C4H4N2O3 [#2] (under 1.5 GPa pressure) was studied in rVV10, where its electron effective mass equals 2.10 m_e.

Within r2SCAN, MgHgZn2Te4 [#40] is found to have an electron effective mass of 0.10 m_e.

YbFCl [#129] (under 6 GPa pressure) was studied in r2SCAN (remark: doubtful: two programs disagree under PBEsol), where its electron effective mass equals 0.46 m_e.

Within r2SCAN, AgZnCdTlS4 [#39] is found to have an electron effective mass of 0.11 m_e.

Within LDA, Mg4ZnSeTe4 [#8] (ε_biax = +2.25% in the (001) plane) is found to have an electron effective mass of 0.15 m_e.

marcasite iron disulfide [#58] (under uniaxial strain of -1.2% in the [010] direction) was studied in optB88-vdW, where its electron effective mass equals 1.46 m_e.

Within PBEsol, CaY2ZrO6 [#146] (+4.5% shear deformation between [0001] and [11-20]) (remark: doubtful) is found to have an electron effective mass of 0.65 m_e.

Within PBEsol, InS (indium monosulfide) [#58] (+4.5% shear deformation between [010] and [001]) is found to have an electron effective mass of 0.24 m_e. Experiment gives unstrained InS (orthorhombic, Pnnm) an electron mass of 0.4 m_e.

Cs2LiYI6 [#225] (uniaxial strain ∥ [110]: +2%, transverse dimensions constant) was studied in TASK (remark: doubtful), where its electron effective mass equals 1.31 m_e.

Mg3SSe2 [#71] was studied in MS0 (remark: doubtful), where its electron effective mass equals 0.31 m_e.

Within HSE06+D3(BJ), C5H12Cl2N4OZn [#2] is found to have an electron effective mass of 3.09 m_e.

Mg3P2O8 [#64] (ε_biax = -2% in the (001) plane) was studied in PBEsol, where its electron effective mass equals 0.44 m_e.

Within r2SCAN+D3(BJ), Ga5Al3Se5S3 [P3m1] (remark: doubtful) is found to have an electron effective mass of 0.63 m_e.

InGa4Al2As7 [#160] (lattice fixed to that of InGa4Al2P7) was studied in PBEsol (remark: doubtful), where its electron effective mass equals 0.33 m_e.

SrO (strontium oxide) [#194] (ε_biax = -2% in the (11-20) plane) was studied in r2SCAN (remark: doubtful), where its electron effective mass equals 0.72 m_e. Experiment gives unstrained SrO (Fm-3m) an electron mass of 0.77 m_e (polaron, Hall mobility).

Within r2SCAN, ZnS (zinc sulfide) [#186] (under 10 GPa pressure) is found to have an electron effective mass of 0.21 m_e. As measured, ZnS (phase not stated) at ambient pressure has an electron mass of 0.28 m_e (300 K).

Within PBEsol, YAlO3 [Pnma] (+2% biaxial strain in the (100) plane) is found to have an electron effective mass of 1.55 m_e.

Within HSE06, BaLuO6I [#149] is found to have an electron effective mass of 0.58 m_e.

InGaZnO4 (IGZO) [#160] (ε_biax = +0.5% in the (10-10) plane) was studied in PBEsol+D3, where its electron effective mass equals 0.19 m_e. Experiment gives unstrained InGaZnO4 (amorphous) an electron mass of 0.34 m_e.

Ruddlesden–Popper K3Cd2F7 [#139] was studied in r2SCAN, where its electron effective mass equals 0.54 m_e.

CO2 (carbon dioxide) [#136] (under 1.5 GPa pressure) was studied in MVS, where its electron effective mass equals 0.72 m_e.

KAgC2N2 [R-3m] (-3% uniaxial strain along [1-100]) was studied in AM05 (remark: doubtful), where its electron effective mass equals 0.84 m_e.

Ba2SrWSe6 [#12] was studied in r2SCAN (remark: doubtful: the gap is so narrow that the bands may be inverted), where its electron effective mass equals 0.35 m_e.

Within HSE06+D3(BJ), C10H6O6 [#15] (under 1.5 GPa pressure) is found to have an electron effective mass of 2.61 m_e.

C8H12O4 [#2] (under 6 GPa pressure) was studied in r2SCAN+D3(BJ), where its electron effective mass equals 2.88 m_e.

Within r2SCAN+D3(BJ), Pd2GeS6 [#12] is found to have an electron effective mass of 0.75 m_e.

InSnCrCl6 [#143] was studied in LDA, where its electron effective mass equals 1.78 m_e.

Sn3GeSi2 [#21] was studied in SCAN (remark: doubtful), where its electron effective mass equals 0.02 m_e.

Within PBEsol+D3(BJ), Cs2SCl2Br4 [#139] is found to have an electron effective mass of 0.56 m_e.

Mg2AlSbN4 [#31] (uniaxial strain ∥ [001]: +1.5%, transverse dimensions constant) was studied in r2SCAN, where its electron effective mass equals 0.25 m_e.

Within PBEsol, CsCl-type barium oxide [#221] is found to have an electron effective mass of 0.42 m_e. Experimentally, BaO (phase not stated) has an electron mass of 0.86 m_e (500 to 700 K, polaron, Hall mobility).

Ba4BiI5 [#71] was studied in r2SCAN (remark: doubtful: the differences between the cells may be largely numerical noise or rounding), where its electron effective mass equals 0.44 m_e.